{"compound": "MnPdTe4", "space_group": "P2/m", "method": "r²SCAN+rVV10", "magnetization M [Bohr magnetons per atom]": 0.6}
{"compound": "arupite (Ni₃(PO₄)₂·8H₂O)", "method": "r²SCAN+U+rVV10", "magnetization M [Bohr magnetons per atom]": 0.0}
{"compound": "Mg₄CuO₅", "space_group": "I4/mmm, No. 139", "method": "r²SCAN+U", "magnetization M [Bohr magnetons per atom]": 0.1}
{"compound": "KTlRuO4", "space_group": "P-1", "method": "r²SCAN+rVV10", "magnetization M [Bohr magnetons per atom]": 0.0}
{"compound": "Rb2NbI5Cl", "space_group": "I4mm", "method": "r²SCAN+rVV10", "magnetization M [Bohr magnetons per atom]": 0.0}
{"compound": "La₄GeSbN", "space_group": "Cmcm, No. 63", "method": "r²SCAN+rVV10", "magnetization M [Bohr magnetons per atom]": 0.2}
{"compound": "CrYS₃", "space_group": "Pnma, No. 62", "method": "r²SCAN", "magnetization M [Bohr magnetons per atom]": 0.0}
{"compound": "PtIrRuNi", "space_group": "P4mm, No. 99", "method": "r²SCAN", "magnetization M [Bohr magnetons per atom]": 0.2}
{"compound": "ReK₃Cl₂F₆", "space_group": "C2/m, No. 12", "method": "r²SCAN", "magnetization M [Bohr magnetons per atom]": 0.2}
{"compound": "ZnCuTi₂", "space_group": "Fm3̄m, No. 225", "method": "r²SCAN", "magnetization M [Bohr magnetons per atom]": 0.4}
{"compound": "VYbLi₂F₈", "space_group": "I4̄, No. 82", "method": "r²SCAN+U", "magnetization M [Bohr magnetons per atom]": 0.1}
{"compound": "Mo₄O₁₁", "space_group": "P1, No. 1", "method": "r²SCAN+U", "magnetization M [Bohr magnetons per atom]": 0.0}
{"compound": "In₂Pt₉Ni", "space_group": "P4/mmm, No. 123", "method": "r²SCAN", "magnetization M [Bohr magnetons per atom]": 0.0}
{"compound": "GaCo₂Ti₂", "space_group": "Immm, No. 71", "method": "r²SCAN", "magnetization M [Bohr magnetons per atom]": 0.0}
{"compound": "PtRhMnMg", "space_group": "F4̄3m, No. 216", "method": "r²SCAN", "magnetization M [Bohr magnetons per atom]": 1.1}
{"compound": "YbAgSe2", "space_group": "P212121", "method": "r²SCAN+rVV10", "magnetization M [Bohr magnetons per atom]": 0.0}
{"compound": "AuCoSc₂", "space_group": "P4/mmm, No. 123", "method": "r²SCAN", "magnetization M [Bohr magnetons per atom]": 0.0}
{"compound": "NpBiTl₂O₈", "space_group": "Cmmm, No. 65", "method": "r²SCAN", "magnetization M [Bohr magnetons per atom]": 0.0}
{"compound": "Ni₁₂Cr₃Ti", "space_group": "P4/mmm, No. 123", "method": "r²SCAN", "magnetization M [Bohr magnetons per atom]": 0.4}
{"compound": "PaI₃Br", "space_group": "C2/m, No. 12", "method": "r²SCAN+rVV10", "magnetization M [Bohr magnetons per atom]": 0.0}
{"compound": "RhGaCuO₄", "space_group": "Imma, No. 74", "method": "r²SCAN", "magnetization M [Bohr magnetons per atom]": 0.1}
{"compound": "NpU₂Cs₃Se₆", "space_group": "C2/m, No. 12", "method": "r²SCAN+rVV10", "magnetization M [Bohr magnetons per atom]": 0.8}
{"compound": "AgMnScBr6", "space_group": "P-31c", "method": "r²SCAN+U+rVV10", "magnetization M [Bohr magnetons per atom]": 0.0}
{"compound": "Cu₂GdSi₂", "space_group": "I4/mmm, No. 139", "method": "r²SCAN", "magnetization M [Bohr magnetons per atom]": 0.0}